Calculated properties

[LAK on r²SCAN geometries] amorphous In-Ga-Zn oxide (In:Ga:Zn = 4:1:1), In atom (with a share of the trapped electrons; neighbours O at 2.14, 2.24, 2.27 and 2.31 Å; nearest metal Zn at 2.80 Å; 2.67 Å from the defect) at interstitial H (charge -1; as a hydroxyl; nearest metals In at 2.3 Å, Zn at 2.4 Å, In at 2.5 Å, Zn at 2.5 Å and In at 2.7 Å) (remark: such values missed their lab check, which had only other elements; a learned potential made the glass; it may ionize in a larger cell; metals trap two of the electrons, and in HSE06 such forms are almost never as stable as charge +1; the sign means little, as η is near 1): QCC C_Q for In-115 = 224 MHz, EFG asymmetry parameter η = 0.94
[DFT-r2SCAN] amorphous In-Ga-Zn oxide (In:Ga:Zn = 10:1:1), In atom (bonded to 6 O; 2.55 Å from the defect) at interstitial H (charge +1; as a hydroxyl; nearest metals In at 2.5 Å, In at 2.6 Å, Zn at 2.8 Å, In at 3.1 Å and Ga at 3.3 Å) (remark: such values missed their lab check, which had only other elements; a learned potential made the glass): QCC C_Q for In-115 = 129 MHz, EFG asymmetry parameter η = 0.68
[HSE06 on r²SCAN geometries] amorphous In-Ga oxide (In:Ga = 1:2), In atom (with a share of the trapped electrons; neighbours O at 2.01, 2.10 and 2.22 Å; nearest metal Ga at 2.49 Å; 2.19 Å from the defect) at an O vacancy (charge 0; the missing O was bonded to 1 In and 2 Ga; nearest metals Ga at 1.6 Å, Ga at 1.8 Å, In at 2.2 Å, Ga at 3.2 Å and Ga at 3.5 Å) (remark: such values missed their lab check, which had only other elements; a learned potential made the glass): QCC C_Q for In-115 = -523 MHz, EFG asymmetry parameter η = 0.30
[HSE06 on r²SCAN geometries] In-Ga-Zn oxide (amorphous, 4:2:3 metal atomic ratio), In atom (bonded to 4 O; to 5 O without the defect; 3.74 Å from the defect) at an O vacancy (charge +2; the missing O was bonded to 2 In, 1 Ga and 1 Zn; nearest metals Zn at 2.0 Å, In at 2.3 Å, In at 2.4 Å, Ga at 2.5 Å and Ga at 2.7 Å) (remark: such values missed their lab check, which had only other elements; a learned potential made the glass): QCC C_Q for In-115 = 185 MHz
[LAK on r²SCAN geometries] amorphous In-Ga oxide (In:Ga = 3:1), In atom (bonded to 5 O at 2.05 to 2.24 Å) (the lower in coupling of 2 such), defect-free, quenched sample 3 (remark: such values missed their lab check, which had only other elements; a learned potential made the glass): QCC C_Q for In-115 = 98 MHz
[DFT-r2SCAN] In-Ga-Zn oxide (amorphous, 3:1:1 metal atomic ratio), In atom (bonded to 5 O at 2.05 to 2.47 Å), sample 1, generated by quenching, no defect introduced (remark: such values missed their lab check, which had only other elements; a learned potential made the glass; the sign means little, as η is near 1): QCC C_Q for In-115 = 201 MHz, EFG asymmetry parameter η = 0.91
[DFT-r2SCAN] amorphous oxide of In and Zn in the atomic ratio 5:1, In atom (bonded to 5 O; 2.71 Å from the defect) at interstitial H (charge -1; as a hydroxyl; nearest metals Zn at 2.4 Å, Zn at 2.5 Å, In at 2.7 Å, In at 2.7 Å and In at 3.5 Å) (remark: such values missed their lab check, which had only other elements; a learned potential made the glass; it may ionize in a larger cell; metals trap two of the electrons, and in HSE06 such forms are almost never as stable as charge +1; includes a lasting rearrangement of the glass): QCC C_Q for In-115 = -351 MHz, EFG asymmetry parameter η = 0.67
[DFT-r2SCAN] amorphous In-Ga-Zn oxide (In:Ga:Zn = 2:1:1), In atom (bonded to 5 O; 2.65 Å from the defect) at an O vacancy holding one H (charge +1; as H on metal; the missing O was bonded to 3 In and 1 Zn; nearest metals Zn at 1.9 Å, In at 2.1 Å, In at 2.5 Å, In at 2.6 Å and Zn at 3.5 Å) (remark: such values missed their lab check, which had only other elements; a learned potential made the glass): QCC C_Q for In-115 = 395 MHz, EFG asymmetry parameter η = 0.14